amorphous In-Ga mixed oxide with a molar In-to-Ga ratio of 1:5, O atom (bonded to 1 In and 2 Ga at 1.87 to 2.16 Å) (the higher in coupling of 2 such), defect-free, quenched sample 7 / r²SCAN with semicore states (remark: such values missed their lab check; a learned potential made the glass) / C_Q (e²qQ/h) of ¹⁷O: 4.93 MHz
Si(100)-(2×1), with one F on each dimer atom, one impact of a neutral 75 eV Ar atom, incident along the normal, aimed at a point 0.1 Å from the middle of the widest gap between the top atoms, on a line that passes 1.89 Å from Si 1.2 Å below the top and 0.15 Å from Si 2.5 Å below the top, slab at 0 K, depths below the host's highest atom, negative above it / r²SCAN molecular dynamics (remark: the slab is thin for this impact; one trajectory, not a mean) / projectile depth at 0.7 fs: -3.39 Å / projectile depth at 4.1 fs: -2.74 Å / projectile depth at 7.5 fs: -2.09 Å / projectile depth at 10.9 fs: -1.44 Å / projectile depth at 14.4 fs: -0.79 Å / projectile depth at 17.8 fs: -0.14 Å
reaction Ir(C2H4)2(acac)* → Ir(CH3C(O)CC(CH3)O)(C2H4)2* + H* on Ir(211) precovered with 4.4 Al per nm², 1.82 nm² cell, acac: acetylacetonate / harmonic transition-state theory on r²SCAN+rVV10//rev-vdW-DF2 (remark: the same calculation in rev-vdW-DF2 missed its lab check on clean surfaces' barriers; an adsorbed state may be short-lived; the barrier may be far too high, as the path may not begin at the reactant's lowest pose; may be too fast, as any rise to the separated fragments isn't counted) / log10(kf/s⁻¹) at 200 °C: 8.2 / log10(kf/s⁻¹) at 300 °C: 9.2 / log10(kf/s⁻¹) at 400 °C: 10.0
CdTe (cadmium telluride), Ag_Cd center, net spin 1 μB at charge 0 and 0 μB at charge -1 / DFT (r2SCAN) (remark: depends on the cell's size; this method missed its lab check) / acceptor ionization energy (0/−): 0.13 eV / (0/−) level's depth below the conduction band minimum: 1.04 eV [observed: CdTe (F-43m): defect level above the valence band = 0.107 eV (for Ag, acceptor, Cd site), defect level above the valence band = 108 meV (for Ag, substitutional acceptor, photoluminescence)]